First-principles data

compound  symmetry  system  method  result
Ge7 Si3  R3m, no. 160  +2.4% (11-20) biaxial strain  Tersoff (force field)  volume 23 Å³ per atom
Ba1 Cl6 Ni1  R-3m, no. 166  -  r2SCAN+rVV10  volume 24 Å³ per atom
As1 Ba1 Rb1  F-43m, no. 216  -  PBEsol on HSE06 bands+SOC  electron mobility at 300 K (mean over directions) 142.6 cm²/(V s)
Ga1 S1 Sb1 Se2  P3m1, no. 156  -  r2SCAN+D3(BJ)  density 5.420 g/cm³; mean distance to the nearest neighbour 2.636 Å; lattice constant a 3.808 Å; lattice constant c 9.308 Å; mean distance from the Ga site to its 6 nearest neighbours 2.606 Å